## subsurface interstitial B in the TiN(100) slab, 1.4 B atoms/nm², lowest-energy site within 2.15 Å below the surface
rev-vdW-DF2 results
remark: this method missed its lab check on pure metals
ΔE_abs for BH3(g) → B(abs) + 3/2 H2(g) (negative if exothermic): 2.77 eV
ΔE relative to on-surface B: 2.13 eV